Calculations on Cl/Ru(112̄0) (hcp Ru) at 3.8 Cl atoms/nm² after random deposition and annealing (mean of 2 samples, 80 Å² surface cell) with LAK + Boltzmann transport (remark: the same calculation in r2SCAN missed its lab check; the samples are probably one ordered structure) yield a degree of diffuse electron scattering, 1 - p (0 when purely specular) of 0.782, a one surface's contribution to (ρ − ρ0)d in a thick film, averaged over all current directions of 6.00 μΩ cm nm, an excess resistivity × film thickness per surface, thick-film limit, for current flow along [0001] of 3.07 μΩ cm nm and an excess resistivity × film thickness per surface, thick-film limit, for current flow along [11̄00] of 8.93 μΩ cm nm.